DFT results

With r²SCAN, we obtain for the (110) surface of Y2TiNb3N8 in Cm a γ_surf of 1.54 J/m². Calculations on the (110) surface of Ca4Nd2Pb2CO in P4/mmm with r²SCAN yield a γ_surf of 0.93 J/m². Calculations on a PbSe3(102) slab in P21/m with r2SCAN+rVV10 yield a γ_surf of 0.25 J/m². Calculations on a chalcopyrite copper gallium telluride(102) slab in I-42d with r2SCAN+rVV10 yield a γ_surf of 0.54 J/m².